[r2SCAN ΔSCF on r2SCAN+rVV10 geometries] a-Al2O3 functionalized with OH at 7.2 groups/nm², S atom (in CH3O3S; bonded to 3 O and C) of reacted MeSO3H (split into CH3O3S (on Al) and H (on O)), at a coverage of 0.90/nm² (remark: not checked against measurements; one small patch, and a learned potential made the glass; the surface is metastable, as it has a lower form; other products may be lower): chemical shift ΔEb of the S 2p3/2 core level relative to S with 3 O and one C as bonded neighbours in an isolated CH3SO3H molecule = -0.88 eV, initial-state part of the S 2p3/2 shift (relative to S bonded to 3 O and C in gaseous MeSO3H) = 0.16 eV, final-state (screening) part of the S 2p3/2 shift (relative to S bonded to 3 O and C in gaseous MeSO3H) = -1.04 eV
[r2SCAN meta-GGA] cubic copper (Fm-3m), titanium diffusion via vacancies, replacing copper, with a copper-site vacancy as its partner: Bader charge of Ti in the lowest-energy configuration = 1.41 e, m_Ti, lowest-energy state = 0.0 μ_B, defect relaxation volume in the ground state = 1.3 Å3, closest Ti-Cu contact in the lowest-energy structure = 2.56 Å
[PBEsol ΔSCF on HSE06 geometries] SiO2 on Si(001) under 1.5% biaxial tension, O atom (bonded to 2 Si at 1.63 to 1.65 Å with an angle of 132°; 3.4 Å from the defect's centre; 1.7 Å into the amorphous SiO2 from the interface) at an O vacancy (charge 0; 0.3 Å into the Si from the interface) in a stack (remark: atoms' shifts narrowly missed their lab check; one small model of the interface): O 1s XPS peak shift toward higher binding energy from the average position inside the amorphous SiO2 before the defect is introduced = -0.81 eV, initial-state contribution to the O 1s core-level shift relative to the mean line position inside defect-free amorphous SiO2 = 0.04 eV, final-state term in ΔEB(O 1s), taking the interior mean of the defect-free amorphous SiO2 as zero = -0.85 eV
[HSE06 hybrid DFT] HfZrO4 (Pc), interstitial O, polar orthorhombic phase, Hf and Zr in alternate (001) planes, charge -1, spin 1/2, about C1 symmetry, nucleus: O with 1 Zr at 2.05 Å and 2 Hf at 2.05 to 2.19 Å, 2.37 Å from the atom with the most spin (remark: this charge is never the stable one): ¹⁷O principal hyperfine coupling constant (smallest in magnitude) = -1.14 MHz, intermediate-magnitude principal value of the ¹⁷O hyperfine tensor = -1.26 MHz, ¹⁷O A-tensor eigenvalue of largest magnitude = -11.2 MHz, core-polarisation term of the isotropic ¹⁷O HFCC = 2.47 MHz
[HSE06 hybrid DFT] 4H-SiC (P63mc), W on Si's site, 4H polytype, charge +1, spin 1/2, on the quasi-cubic site of Si, about Cs symmetry, nucleus: Si with 4 C at 1.87 to 1.91 Å, 3.06 Å from the atom with the most spin, mean of 2 alike: spin density integrated over the atom's Voronoi cell = 0.006 electrons, s-projected spin magnetization within the atom's PAW sphere = 0.002 electrons, integrated p spin density inside the atomic PAW sphere = 0.002 electrons
[r2SCAN meta-GGA] amorphous InGaZnO4 (cooled at 270 K/ps), O atom (neighbours Zn at 1.96 Å (which has 4 O), Zn at 2.04 Å (4 O), In at 2.14 Å (5 O), In at 2.31 Å (4 O); 5.13 Å from the defect) at an O vacancy holding one H (charge 0; as H on metal; the missing O was bonded to 2 In and 1 Ga; nearest metals Ga at 1.7 Å, In at 2.3 Å, In at 3.3 Å, Ga at 3.5 Å and Zn at 3.7 Å) (remark: a learned potential made the glass; this form is never the stable one in HSE06): s-projected atomic spin population (PAW sphere) = 0.009 electrons, p component of the local spin magnetization in the PAW sphere = 0.067 electrons
[HISS] an O vacancy with added 2 H near the interface of amorphous HfO2 on amorphous In3GaZn2O8, 2.9 Å into the amorphous In3GaZn2O8 from interface 1 (remark: one site in one model; includes a wider rearrangement of the stack; a lower structure may be missing; the passivant doesn't stay bonded at the defect; not checked against measurements): total detachment energy of 2 H to free atoms, Fermi level at the valence band edge of amorphous In3GaZn2O8 = 10.13 eV, binding energy of 2 H relative to free atoms (positive = bound), with the Fermi level at midgap of amorphous In3GaZn2O8 = 6.95 eV
[r2SCAN meta-GGA] amorphous In-Ga-Zn oxide (In:Ga:Zn = 2:1:2), O atom (bonded to 2 In and 2 Zn at 1.91 to 2.16 Å), defect-free, quenched sample 3 (remark: such values missed their lab check; a learned potential made the glass): ¹⁷O C_Q = 2.60 MHz, EFG tensor asymmetry = 0.68
[PBE0-D3(BJ)/SMD//B3LYP-D4 with no outer waters and a literature proton hydration energy] C3H6NO2S⁻ = C3H5NO2S²⁻ + H⁺ in water, ligand, in any protonation state: L-cysteinate (remark: the same calculation in ωB97M-V/SMD missed its lab check; the method's mean absolute error on like measurements is 3.8 log units): dissociation constant (pKa, 25 °C) = 20.5
[r2SCAN+rVV10//rev-vdW-DF2] SiH3 adsorbed on Ni/Si-terminated NiSi(111) precovered with 0.6 iPr-dad per nm², 1.54 nm² cell, iPr-dad: 1,4-diisopropyl-1,4-diazabutadiene (remark: the same calculation in rev-vdW-DF2 missed its lab check on clean surfaces; the clean surface's cell may differ in width): change in adsorption energy relative to the clean surface (positive = weaker binding) = -0.03 eV
[LAK + Landauer transport] C interstitial at the asymmetric 22° (10 -9 -1 7)/(5 -11 6 7) grain boundary in hcp Ru, ML-potential energy ranking 53 of 101 (1 = lowest energy), solute loading 0.84 atoms per nm² (remark: the same calculation in r2SCAN missed its lab check on pure metals' clean boundaries): added area-specific resistance vs. the undoped boundary = 0.040 fΩ m², resistance-area product = 0.704 fΩ m², R̄ (incident from (10 -9 -1 7) grain) = 52.3 %, R̄ (incident from (5 -11 6 7) grain) = 53.4 %, ballistic Landauer conductance per unit area = 0.7506 ×10¹⁵ S/m²
[r2SCAN on r2SCAN+rVV10 geometries] hydroxylated monoclinic HfO2 (-111) facet with 2.3 terminal OH and 2.3 μ-OH groups per nm², O atom (bonded to H and C; accepting an H bond from O) of intact adsorbed hexafluoroacetylacetone (enol), at a coverage of 0.76/nm² (remark: at best metastable, as a reacted form is lower; a bond of the surface opens): ground-state QTAIM charge of O = -1.18 e, atoms-in-molecules (AIM) charge on O with the core vacancy present and its charge counted = -0.79 e, ΔN_Bader of the adsorbate (core-hole state minus ground state, overestimates charge transfer) = 0.21
[ωB97M-V//ωB97X-D3(BJ)] gaseous Co(SiCl3)(CO), name: carbonyl(trichlorosilyl)cobalt (remark: spin-contaminated): cation relaxation energy (E_rearranged − E_neutral geometry) = -1.57 eV, anion energy change on optimisation from the neutral molecule's geometry = -0.44 eV
[r2SCAN with semicore states] In-Ga-O in the amorphous phase (In:Ga at. ratio 1:1), Ga atom (bonded to 5 O at 1.83 to 1.98 Å), defect-free quenched configuration #2 (remark: such values missed their lab check; a learned potential made the glass): NQCC C_Q for Ga-71 = 22.8 MHz
[B2GP-PLYP-D3(BJ)//ωB97X-D3(BJ)] gas-phase reaction e + Pt(CO)2 → CO⁺ + Pt(CO) + 2e (remark: not checked against measurements): Eth (thermochemical, 0 K) = 16.17 eV
[r2SCAN+rVV10] polar orthorhombic Hf0.5Zr0.5O2 (space group 29) with a cation-site Ti fraction of 6.25%, uniform cation-plane-crossing switching path through Pbcm (oxygen crosses), (111) film, ε_biax = 0%, one quasirandom Hf15Zr15Ti2O64 cell: average relative displacement of anions and cations on polarization reversal = 0.698 Å, effective anion charge averaged over the switching path = -2.03 e